| formula | space group | functional | remark | magnetic moment per atom [μ_B/atom] |
|---|---|---|---|---|
| Pr$_{12}$Ni$_6$Ga | #204 | DFT-r2SCAN | 4f moments left out | 0.00 |